DFT results

HSE06 (relaxed in HSE06) run on interstitial O in amorphous In-Zn-O with an In/Zn atomic ratio of 1/5, site that relaxes to a peroxide ion in charge state 0, with one O bonded to two In at 2.16 and 2.21 Å and the second O to two Zn at 1.97 and 2.00 Å, EF = E_CBM, μ referenced to ½O2 (remark: a learned potential made the glass; not checked against measurements, and a related check on crystals missed; one site in one model; includes a lasting rearrangement of the glass) finished: defect formation energy E^f[X^q] for q = -2 = -1.19 eV
optB88-vdW//rev-vdW-DF2 run on CH2CHCC adsorbed on the Al/Ru termination of RuAl(110) (remark: the same calculation in rev-vdW-DF2 missed its lab check) finished: E_f (vs. CH4(g), H2(g)) = 4.33 eV
rev-vdW-DF2 run on atomic H adsorbed on Rh(211) precovered with 1.7 (MeCp) per nm², 1.78 nm² surface supercell (remark: this method missed its lab check on clean surfaces; the layer has a lower arrangement that the search missed) finished: formation energy relative to H2(g) = -0.61 eV
optB88-vdW//rev-vdW-DF2 run on CH on nickel-terminated δ-Ni2Si(100) (axes b < a < c) with a pre-existing silicon coverage of 13.4 atoms per nm², 1.05 nm² surface supercell (remark: the same calculation in rev-vdW-DF2 missed its lab check on clean surfaces) finished: E_f (vs. CH4(g), H2(g)) = 0.72 eV, change in adsorbate binding energy from the clean surface (positive = weakened, negative = strengthened) = -0.84 eV
r2SCAN+rVV10//rev-vdW-DF2 run on SiH2I on Si-terminated Mo3Si(110) with a preadsorbed CO density of 3.0 × 10¹⁴ cm⁻², 1.35 nm² surface supercell (remark: the same calculation in rev-vdW-DF2 missed its lab check on clean surfaces; an adsorbed state may be short-lived) finished: E_f [SiH4(g)/HI(g)/H2(g) reference] = -2.15 eV
optB88-vdW//rev-vdW-DF2 run on atomic H adsorbed on Al/Ni-terminated NiAl(110) precovered with 7.5 CH3 per nm², 0.94 nm² cell (remark: the same calculation in rev-vdW-DF2 missed its lab check on clean surfaces; the layer rearranges into a lower form than its reference) finished: formation energy relative to H2(g) = -0.29 eV, change in adsorbate binding energy from the clean surface (positive = weakened, negative = strengthened) = -0.04 eV
HISS run on Al_Ga near the a-Al2O3/a-InGaZnO4 interface, 4.0 Å into the amorphous InGaZnO4 from interface 1, at a site bonded to 4 O, Fermi level at the VBM of amorphous InGaZnO4, against fcc Al and α-Ga (remark: one site in one model; a hybrid's energy for a metal is a doubtful reference; not checked against measurements) finished: E^f (q = 0) = -2.87 eV
optB88-vdW//rev-vdW-DF2 run on surface-bound CHNH on aluminum-terminated Ni2Al3(10-11) (remark: the same calculation in rev-vdW-DF2 missed its lab check) finished: E_f [CH4(g)/NH3(g)/H2(g) reference] = -0.01 eV
optB88-vdW//rev-vdW-DF2 run on CH3O on the (0001) surface of ruthenium precovered with 5.9 CH3 species per nm², 1.02 nm² surface supercell (remark: the same calculation in rev-vdW-DF2 missed its lab check on clean surfaces) finished: E_f [CH4(g)/H2O(g)/H2(g) reference] = 0.48 eV, change in adsorbate binding energy from the clean surface (positive = weakened, negative = strengthened) = 0.20 eV
optB88-vdW//rev-vdW-DF2 run on AlCl2 adsorbed on Al-terminated D023-ZrAl3(110) (remark: the same calculation in rev-vdW-DF2 missed its lab check) finished: E_f [reference phases: Al(s), HCl(g), H2(g)] = -3.57 eV
rev-vdW-DF2 run on SiH2CH3 adsorbed on Si-terminated CoSi2(111) precovered with 3.6 CO per nm², 1.12 nm² cell (remark: this method missed its lab check on clean surfaces) finished: E_f [CH4(g)/SiH4(g)/H2(g) reference] = -0.44 eV, change in adsorbate binding energy from the clean surface (positive = weakened, negative = strengthened) = 0.19 eV
HSE06 (relaxed in HSE06) run on Cl at an interstitial site in low-density amorphous InGaZnO4, ρ = 5.53 g cm⁻³, site where it sits as a chloride ion in charge state -1, Cl bonded to two Zn atoms at 2.23 and 2.44 Å, EF at the CBM, relative to ½Cl2 (remark: a learned potential made the glass; not checked against measurements; one site in one model) finished: defect formation energy E^f[X^q] for q = -1 = -1.45 eV